Computed values

AlGa3B2AsSb5 (Cm) by PET-OMat-S (machine-learned potential) => formation energy per atom 0.13 eV/atom
GaInPAs(010) surface (Cm), d_slab = 6.2 Å by PW91 => electron affinity χ 4.51 eV
CdZn2Se3 (P63mc) by PBEsol => length of lattice vector a 4.070 Å, lattice parameter c 20.23 Å, theoretical density 5.493 g cm⁻³, ⟨dNN⟩ 2.470 Å, minimum interatomic distance 2.435 Å
molybdenum digermanide(001) surface (Pnma), d_slab = 4.3 Å by PBEsol => surface energy γ 2.37 J m⁻²
ZnPbO2 (P3121) by PBE => calculated energy gap 1.91 eV
Na3Ag2Cl5 (Immm), (010) surface, 11.0 Å film by PBE0+D3(BJ) => calculated energy gap 4.35 eV
Sn2HfGeN4 (Cm) by optB88-vdW => volume 16.0 A^3/atom
δ1-molybdenum mononitride(11-20) surface, d_slab = 5.7 Å by PBEsol => density of states N(E) averaged over approximately EF ± 0.2 eV 0.480 states/eV per atom